Simulation summary

1. cristobalite-like GeSe2 [I-42d], Sn on Se's site: r2SCAN+rVV10 shortest Sn–Se separation, defect charge +2 2.78 Å, Δr(Sn) from the lattice site, q = +2 1.74 Å, shortest Sn–Ge separation, defect charge 0 2.77 Å, Δr(Sn) from the lattice site, q = 0 1.12 Å, shortest Sn–Ge separation, defect charge -2 2.73 Å, Δr(Sn) from the lattice site, q = -2 0.96 Å
2. F at the Σ3 (112)[1-10] symmetric tilt grain boundary (coherent twin) in bcc Mo, boundary loaded with 1.37 solute atoms per nm²: r2SCAN (remark: this method missed its lab check) lowest segregation energy E_seg,min with respect to the most stable solute site in bulk Mo (negative if bound) -0.98 eV